Simulation summary

According to HSE12, a (010) slab of BeZnTe2 (Pna21, #33) (8.2 Å film) has an ionization energy of 6.1 eV. According to DFT-PBEsol, the (11-20) surface of SrRuOsO6 (P312) (10.5 Å film) has an ionization energy of 4.7 eV. At the r2SCAN+D3(BJ) level, a (100) slab of In2GaAsSb2 (I-4m2, #119) (8.8 Å film) shows an ionization energy of 4.8 eV. At the DFT (r2SCAN) level, a (001) slab of NiTi2O5 (Cmcm, #63) (4.9 Å film) shows an ionization energy of 5.1 eV. According to HSE12s, a (11-20) slab of Li2BaSrBi2 (P-3m1, #164) (9.9 Å film) has an ionization energy of 3.5 eV. At the DFT (r2SCAN) level, a (010) slab of CaCuBi (Pnma, #62) (9.2 Å film) shows an ionization energy of 3.6 eV. At the HISS+SOC level, a (010) slab of Sr2Cu2HfSe5 (C2/m, #12) (8.0 Å film) shows an ionization energy of 5.4 eV. At the r2SCAN+D3(BJ) level, a sheet of Sc2STe2 (Cm) (2 layers) (remark: doubtful) shows an ionization energy of 5.2 eV. According to DFT (r2SCAN), a (100) slab of Hg2Zn3S2Te3 (Imm2, #44) (8.4 Å film) has an ionization energy of 5.2 eV. According to hybrid DFT (HSE06), a (11-20) slab of Ga3AlP2Sb2 (R3m, #160) (6.1 Å film) has an ionization energy of 5.4 eV. According to r2SCAN+D3(BJ), a freestanding sheet of LaH2Cl (R-3m, #166) (3 layers) has an ionization energy of 6.5 eV. At the DFT (r2SCAN) level, a slab cut parallel to the (100) plane of MgZn3O4 (about 11 Å thick) shows an ionization energy of 4.9 eV. At the DFT (r2SCAN) level, the (100) surface of Ag2TeS (Cmc21) (4.4 Å film) shows an ionization energy of 5.1 eV. According to r2SCAN+D3(BJ), the (100) surface of MgSO4 (I-4) (5.2 Å film) has an ionization energy of 8.6 eV. At the DFT-PBEsol level, a (11-20) slab of MgZn2N2 (P-3m1, #164) (9.9 Å film) shows an ionization energy of 4.4 eV. At the DFT (LDA) level, a (101) slab of Pb2SeTe (I41/amd, #141) (11.2 Å film) shows an ionization energy of 4.7 eV. At the DFT-PBEsol level, a (010) slab of PbSbO2I (P21/m, #11) (10.6 Å film) shows an ionization energy of 5.5 eV. At the MS0 level, a (110) slab of tantalum nitride (TaN) (I41md, #109) (5.1 Å film) shows an ionization energy of 3.2 eV. At the r2SCAN+SOC level, a (010) slab of CsHIF7 (P-1, #2) (15.5 Å film) shows an ionization energy of 8.4 eV. According to vdW-DF3-opt1, a (100) slab of cesium calcium bromide (CsCaBr3) (Cmcm, #63) (4.3 Å film) has an ionization energy of 7.0 eV. At the r2SCAN+D3(BJ)-ATM level, a (311) slab of lithium oxide (Li2O) (Fm-3m, #225) (9.7 Å film) shows an ionization energy of 4.3 eV. According to mTASK, a neutral Y-on-In antisite in a sheet of YInI6 (32-atom cell) has an ionization energy of 7.1 eV. According to DFT-PBEsol, a neutral missing C atom (v(C)) (site 1 of 2) in a sheet of zinc tetracyanoborate (ZnB2C8N8) (19-atom cell) (remark: doubtful) has an ionization energy of 9.1 eV. According to mBEEF, the (100) surface of Mg2AgGaSe4 (I-42m) (14.9 Å film) has an ionization energy of 6.3 eV.